| compound | symmetry | system | theory | remark | frequency of the lowest phonon-scattering resonance, sharp or broad, determined from scattering phase shifts [THz] |
|---|---|---|---|---|---|
| carbon (C) | Fd-3m | N interstitial defect (N(i)), zero net charge, N↑ − N↓ = 1 | HSE06 (partly with r2SCAN force constants) + T-matrix | not checked against measurements; leaves out scattering by the defect's spin or reorientation; from a small supercell, whose images affect the defect strongly | 11 |